Formula & Symmetry & Method & Bulk modulus K [GPa] \\
\hline
BeAl4P4Se & Pmn21 & r²SCAN & 87 \\
FeCo$_{7}$Si$_{16}$ & #225 & r²SCAN & 197 \\
Ca$_{6}$Pd$_{16}$Al$_{7}$ & #225 & r²SCAN & 109 \\
Y3SnN & P63/mmc & r²SCAN & 73 \\
Pt3GaGe5 & Pmn21 & r²SCAN & 118 \\
PbCdS$_{2}$ & #166 & r2SCAN+rVV10 & 72 \\
LiReO$_{4}$ (lithium rhenate(VII)) & #152 & r²SCAN & 6 \\
Tc$_{5}$CoGe$_{2}$ & #38 & r²SCAN & 240 \\
Mn$_{2}$B (dimanganese boride) & #2 & r²SCAN & 118 \\
Zn$_{4}$TiMo$_{3}$O$_{12}$ & #8 & r²SCAN & 180 \\
Hf$_{2}$Zr$_{4}$SiBr$_{12}$ & #2 & r2SCAN+rVV10 & 33 \\
Si$_{5}$As$_{6}$O$_{25}$ & #1 & r²SCAN & 75 \\
NaGdTi16Ge14O48 & R3 & r2SCAN+U+rVV10 & 55 \\
MnHfMoO$_{7}$ & #147 & r2SCAN+U+rVV10 & 73 \\
Hf10TaNbSi20As4 & P-1 & r²SCAN & 140 \\
Sc$_{3}$ZrAs$_{4}$ & #123 & r²SCAN & 101 \\
RuSbS & #4 & r2SCAN+rVV10 & 142 \\
NiTi$_{11}$O$_{24}$ & #3 & r2SCAN+U & 230 \\
MoTe$_{2}$OF$_{5}$ & #2 & r2SCAN+rVV10 & 17 \\
Cu2Hg2Be3SiTe8 & C2 & r²SCAN & 52 \\
CaYO2 & P4/mmm & GGA-PBEsol & 143 \\
CsHf12N15 & P-62m & r²SCAN & 94 \\
Zr$_{2}$BC & #166 & r²SCAN & 193 \\
Nb$_{5}$AlSb$_{3}$ & #193 & r²SCAN & 157 \\